Calculated properties

Q: What does PBE give for Y2Al3BN6 (space group P3m1) (on the lattice of In2Al3BN6)?
A: The average nearest-neighbor distance is 1.866 Å and the mean bond length between the Y site and its 4 nearest neighbours is 2.142 Å.

Q: What does PBE give for PbGe2Te3 (space group P-3m1) (+1% biaxial strain in the (0001) plane, other dimensions held)?
A: The average nearest-neighbor distance is 3.077 Å, the minimum first-shell coordination distance d_min of Ge is 3.036 Å and the first-shell Ge bond distance (max.) is 3.047 Å.

Task: estimate the PBEsol result for RuIr (space group R-3m) (with the lattice vectors of RuNi).
Answer: average nearest-neighbor distance 2.557 Å and mean bond length between the Ir site and its 12 nearest neighbours 2.572 Å

Q: What does PBEsol give for In3GaN4 (space group Pm) (under biaxial strain of +2% in the (010) plane, other dimensions fixed)?
A: The average nearest-neighbor distance is 2.088 Å, the minimum first-shell coordination distance d_min of N is 1.964 Å and the first-shell N bond distance (max.) is 2.219 Å.